Calculated properties

transition-state theory on optB88-vdW//r²SCAN+rVV10 (no better than guessing on published processes) run on bare Cu(111) versus methylated amorphous SiO2 (a model of SiOCH), with 2.8 Si-CH3 and 1.4 OH per nm², initial uptake of TiI4 with no inhibitor, precursor at 10 Pa (remark: r2SCAN+rVV10 missed its lab check on sticking probabilities; first steps on ideal surfaces, not a film's selectivity; one patch of a glass that a learned potential made; the limits are for a further step that takes 1 s or no time; the slab may have a lower form; this approach missed its lab check on selectivity; uptake on Cu(111) may be too high) finished: lower bound on log10 of the ratio of uptake rates, Cu(111) to SiOCH, at 550 °C = -0.4, maximum log10 ratio of uptake rates, Cu(111) over SiOCH, at 550 °C (upper bound) = 2.9